Ca-In compound CaIn in Pm-3m, r2SCAN-relaxed structure
functional: LAK + Boltzmann transport with a constant relaxation time
remark: the same calculation in r2SCAN missed its lab check on Hall coefficients for a constant mean free path; the lattice has imaginary phonons at 295 K in one or more functionals; the mean Hall coefficient's sign depends on the scattering that is assumed
weak-field ordinary Hall coefficient at 295 K: -0.215 ×10⁻¹⁰ m³/C